Formula & Space group & System & Method & Remark & top zone-centre optical mode [cm-1] \\
\hline
LaAuGa2 & No. 166 & biaxially strained by -3% in the (0001) plane & GGA-PBEsol & without LO-TO splitting & 204 \\
Mn6InGaC2 & No. 225 & ε_[001] = -2%, uniaxial & PET-OMat-S (machine-learned potential) & without LO-TO splitting & 716 \\
Ba2LaZrO6 & C2/m & at 12 GPa & r²SCAN & without LO-TO splitting & 750 \\
LaRuRh2B & P4/mmm & - & MACE-MPA-0 (machine-learned potential) & without LO-TO splitting & 483 \\